[transition-state theory on r2SCAN+rVV10] H-free amorphous silicon oxycarbide with 9 at.% C (Si₄₂C₁₀O₆₄ model), reaction Si-O + H2 → Si-H + H-O of one molecule with one Si-O bond, one 1.68 Å bond chosen for a low-energy final state, first coordination shell 3 O + 1 C around the attacked Si and 2 Si around the leaving O, whose bond angle is 125° (remark: not checked against measurements; the glass is a bond-switching model; no tunnelling or back reaction): lg A at 25 °C (prefactor A in s⁻¹, incl. ZPVE contribution) = 9.3, log10 rate coefficient (s⁻¹, molecule already at the bond, 400 °C) = -2.5, log10(r/s⁻¹) for the per-bond rate r at 400 °C and an equilibrium gas pressure of 1 bar = -4.5, lg A at 400 °C (prefactor A in s⁻¹, incl. ZPVE contribution) = 9.2, log10 rate coefficient (s⁻¹, molecule already at the bond, 900 °C) = 2.3, log10(r/s⁻¹) for the per-bond rate r at 900 °C and an equilibrium gas pressure of 1 bar = 0.4